Within r²SCAN, the hydrogen-calcium pair (Hᵢ–Ca_Ga) in β-gallium sesquioxide (charge 0, at a 6-fold site of Ga, C1 symmetry) is found to have a H–O bond length at the defect (80-site supercell, single k-point) of 1.006 Å, a r(H···O) (defect H to nearest acceptor it faces, 80-site cell, 1×1×1 k-mesh) of 1.607 Å and a total spin magnetic moment of 0 Bohr magnetons.
The hydrogen-sulfur pair (Hᵢ–S_O) in monoclinic hafnium(IV) oxide (P2₁/c) (charge +1, at a 3-fold site of O, C1 symmetry) was studied in RPBE at r2SCAN's lattice, where its H–O bond length at the defect equals 0.979 Å and its d(H···O) from the defect H to the closest acceptor it faces equals 1.91 Å.
Within HSE06 at r2SCAN's lattice, the hydrogen-germanium pair (Hᵢ–Ge_Si) in α-quartz silicon(IV) oxide (charge +1, C1 symmetry) is found to have a H–O bond length at the defect (72-site supercell, single k-point) of 0.984 Å and a r(H···O) (defect H to nearest acceptor it faces, 72-site cell, 1×1×1 k-mesh) of 2.132 Å.